Computed values

Ta2VSnSe8 (space group P3m1), -3% uniaxial strain along [11-20] by DFT-HSE06 → total magnetic moment per atom 0.1 μB per atom
Mn2TaS4 (space group C2/m, no. 12) by TM → total magnetic moment per atom 0.7 μB per atom
CrIn (space group Fd-3m, no. 227) by DFT (LDA) → total magnetic moment per atom 0.0 μB per atom
TiCo5 (space group Cm, no. 8), ε_biax = +1.5% in the (010) plane by DFT (LDA) → total magnetic moment per atom 0.8 μB per atom
YFe2C6 (space group P6/mmm, no. 191), with the lattice vectors of YFe2O6 by HSEsol → total magnetic moment per atom 0.8 μB per atom
CrPt6Al (space group P4/mmm, no. 123) by DFT-PBEsol → total magnetic moment per atom 0.3 μB per atom
Co3CuO (space group Pm-3m, no. 221) by DFT-PBEsol → total magnetic moment per atom 0.8 μB per atom
CoC4N2H4Br2 (space group Cmmm, no. 65) by r2SCAN+rVV10 → total magnetic moment per atom 0.1 μB per atom
VCl3 (space group C2/m) by DFT (LDA) → total magnetic moment per atom 0.5 μB per atom
Nb3VAs4Te4 (space group C2, no. 5), under an applied pressure of 2 GPa by DFT-r2SCAN → total magnetic moment per atom 0.2 μB per atom
Rh5Co (space group P-3m1, no. 164), ε_biax = -0.5% in the (0001) plane by BEEF-vdW → total magnetic moment per atom 0.3 μB per atom
NpMn2Si2 (space group I4/mmm, no. 139) by MVS (remark: doubtful) → total magnetic moment per atom 0.3 μB per atom